orthorhombic Ca₂Cu₃Be₄Al₃ [Cmmm]
functional: DFT (r2SCAN)
average energy of a set of vacancies: 1.36 eV

orthorhombic ordered Ta₁.₅Nb₀.₅Ni [Fmm2]
functional: DFT (r2SCAN)
average energy of a set of vacancies: 2.77 eV

monoclinic Fe₂CoAl₈ [C2/m]
functional: DFT (r2SCAN)
average energy of a set of vacancies: 1.26 eV

tetragonal CsSr₃Zn₃Si₂₀ [P4₂/mmc]
functional: DFT (r2SCAN)
average energy of a set of vacancies: 1.69 eV

tetragonal Sc₃Cu₅ [P4/mmm]
functional: DFT (r2SCAN)
average energy of a set of vacancies: 1.39 eV

orthorhombic Ti₃Mo₂Tc₂ [Cmcm]
functional: DFT (r2SCAN)
average energy of a set of vacancies: 2.26 eV

cubic NiSi₂ [Fm-3m]
functional: DFT (r2SCAN)
average energy of a set of vacancies: 0.70 eV

monoclinic Nb₁₀ZnAl₄ [P2/m]
functional: DFT (r2SCAN)
average energy of a set of vacancies: 2.78 eV

tetragonal LaOs₂Ge₂ [I4/mmm]
functional: DFT (r2SCAN)
average energy of a set of vacancies: 2.12 eV

orthorhombic WCoSi [Ama2]
functional: DFT (r2SCAN)
average energy of a set of vacancies: 2.03 eV

tetragonal Ta₄Nb₄NiBeSi₂ [P4]
functional: DFT (r2SCAN)
average energy of a set of vacancies: 3.24 eV

orthorhombic Fe₈GaGe₂ [Immm]
functional: DFT (r2SCAN)
average energy of a set of vacancies: 1.25 eV

C15 TiFe₂
functional: DFT (r2SCAN)
average energy of a set of vacancies: 2.60 eV

Li4CaAl2 [I4/mmm]
functional: DFT (r2SCAN)
average energy of a set of vacancies: 0.57 eV

tetragonal TiVGe [I4/mmm]
functional: DFT (r2SCAN)
average energy of a set of vacancies: 2.65 eV

tetragonal MgCoSi [P4/nmm]
functional: DFT (r2SCAN)
average energy of a set of vacancies: 1.62 eV

Ti4TaGe3 [I4/mcm]
functional: DFT (r2SCAN)
average energy of a set of vacancies: 2.08 eV

D023 MnPd3 [I4/mmm]
functional: DFT (r2SCAN)
average energy of a set of vacancies: 1.40 eV

hexagonal MgZr₃Al₃ [P-6m2]
functional: DFT (r2SCAN)
average energy of a set of vacancies: 2.09 eV

Ti2Mo2Ru [I4/mmm]
functional: DFT (r2SCAN)
average energy of a set of vacancies: 3.40 eV

tetragonal ThNi₂Si₂ [I4/mmm]
functional: DFT (r2SCAN)
average energy of a set of vacancies: 2.09 eV

Ca2La3Ge3 [P63/mcm]
functional: DFT (r2SCAN)
average energy of a set of vacancies: 1.89 eV

hexagonal Zr₂Mn₃Si [P6₃/mmc]
functional: DFT (r2SCAN)
average energy of a set of vacancies: 2.35 eV